MgCr2Al10 (space group Cmcm) by r2SCAN meta-GGA -> mean atoms-in-molecules (AIM) basin volume for Mg 7.0 Å^3, mean atoms-in-molecules (AIM) basin volume for Cr 19.1 Å^3, mean atoms-in-molecules (AIM) basin volume for Al 16.7 Å^3
Sc2Co2Ge (space group Immm) by HSE06 hybrid DFT -> theoretical energy band gap 0.00 eV
Ag8In2Al (space group C2/m) by r2SCAN meta-GGA -> CIELAB lightness L* 87, a* 1, colour coordinate b* 9, C* value in CIELAB color space 9
Ca2Pd4InSn (space group P-3m1) by r2SCAN meta-GGA -> stiffness matrix element C11 144 GPa, stiffness matrix element C12 71.7 GPa, stiffness matrix element C13 38.9 GPa, stiffness matrix element C33 78.2 GPa, stiffness matrix element C44 28.4 GPa, stiffness matrix element C14 1.6 GPa
La2MnC4 (space group Ibam) by r2SCAN meta-GGA -> E_f -0.26 eV/atom
CaGd4O7 (space group P-1) by HSE06 hybrid DFT -> theoretical energy band gap 5.30 eV
Sc2Ru3Zn (space group R-3m) by r2SCAN meta-GGA -> shortest Ru–Zn distance 2.56 angstrom, shortest Sc–Ru distance 3.02 angstrom
WMo2NiB3 (space group Cmcm) by r2SCAN meta-GGA -> theoretical energy band gap 0.00 eV
Dy4MgRh (space group F-43m) by r2SCAN meta-GGA -> modulus of rigidity (G) 24.9 GPa, Young's modulus E 65.1 GPa, Poisson's ratio 0.31, ρ 8.10 g/cm³, bulk modulus of elasticity 56.7 GPa, universal elastic anisotropy index 0.00
Ba3Pt2Bi3 (space group Cmcm) by r2SCAN+rVV10 -> ρλ along the worst axis 56.0 ×10⁻¹⁶ Ω m²
SrPd2SbAs (space group I4/mmm) by r2SCAN meta-GGA -> average net Bader charge per Sr atom 1.45 e, average net Bader charge per Pd atom -0.48 e, average net Bader charge per Sb atom -0.22 e, average net Bader charge per As atom -0.27 e
IrPt7 (space group Fm-3m) by r2SCAN meta-GGA -> absorption cross section per unit volume of a small sphere in water from 400 to 700 nm 9.9 μm²/μm³, absorption cross section per unit volume of a small sphere in water from 700 to 1350 nm 1.8 μm²/μm³